formula, symmetry, case, method, remark, result
ZrAgAl, "P6₃/mmc, hexagonal", -, MS0, -, mean density of states in a window of roughly ±0.2 eV centred on EF 0.857 states/eV per atom
MgZr₂, "C2/m, monoclinic", "(101̄1) face, thickness t = 13.7 Å", PBEsol, -, mean density of states in a window of roughly ±0.2 eV centred on EF 0.915 states/eV per atom
Ca₃Ir₂Zn₃, "Cmcm, orthorhombic", "(001) face, thickness t = 22.2 Å", HISS, -, mean density of states in a window of roughly ±0.2 eV centred on EF 0.243 states/eV per atom
MnGeS₄, "C2/m, monoclinic", "nanosheet, 2 monolayers", r2SCAN+rVV10, -, mean density of states in a window of roughly ±0.2 eV centred on EF 0.156 states/eV per atom; spin polarisation near the Fermi level 29.27 %; max. atomic spin moment ms 3.068 Bohr magnetons
Nb10C7, C2/m, "(010) surface, 15.5 Å film", r2SCAN, -, mean density of states in a window of roughly ±0.2 eV centred on EF 0.541 states/eV per atom
Ca₂MgRh₂, "P4/mbm, tetragonal", -, HSE06, -, mean density of states in a window of roughly ±0.2 eV centred on EF 0.228 states/eV per atom
Ba₃Mg₂Zn, "P4/mmm, tetragonal", "(110) face, thickness t = 11.6 Å", HSE06, doubtful, mean density of states in a window of roughly ±0.2 eV centred on EF 0.961 states/eV per atom
SrCaPtAu, "F4̄3m, cubic", "(110) face, thickness t = 10.2 Å", PBEsol, doubtful, mean density of states in a window of roughly ±0.2 eV centred on EF 0.469 states/eV per atom
WAl, -, "thin film exposing the (001) face, ≈12-Å-thick layer, film plane {100} in the underlying cubic frame", WC, -, mean density of states in a window of roughly ±0.2 eV centred on EF 0.210 states/eV per atom
Ba4Sr2Ca3, C2/m, -, r2SCAN+rVV10, -, mean density of states in a window of roughly ±0.2 eV centred on EF 1.473 states/eV per atom
U2Co2In, P4/mbm, "(100) surface, 3.7 Å film", r2SCAN, -, mean density of states in a window of roughly ±0.2 eV centred on EF 1.525 states/eV per atom
In₅Ge, "Cmmm, orthorhombic", "(010) face, thickness t = 8.2 Å", PBEsol, -, mean density of states in a window of roughly ±0.2 eV centred on EF 0.474 states/eV per atom
Mo₂SeTe₃, "Pm, monoclinic", "nanosheet, 1 monolayer", HSE06+D3(BJ), -, mean density of states in a window of roughly ±0.2 eV centred on EF 0.138 states/eV per atom
HfZrN₂, "Pmmn, orthorhombic", "(010) face, thickness t = 4.5 Å", r2SCAN, doubtful, mean density of states in a window of roughly ±0.2 eV centred on EF 0.293 states/eV per atom
α-TiPt, -, "(110) face, thickness t = 4.7 Å", HSE06, -, mean density of states in a window of roughly ±0.2 eV centred on EF 0.495 states/eV per atom
LaRhNiSnAs, "P4/nmm, tetragonal", "(101) face, thickness t = 11.9 Å", optPBE-vdW, -, mean density of states in a window of roughly ±0.2 eV centred on EF 0.672 states/eV per atom